First-principles data

Q: What does hybrid DFT (HSE06) give for Sc replacing Al (Sc(Al)) in zinc blende aluminum monophosphide (space group F-43m)?
A: The r_min(Sc–P), charge state q = 0 is 2.48 Å and the Δr(Sc) from the lattice site, q = 0 is 0.08 Å.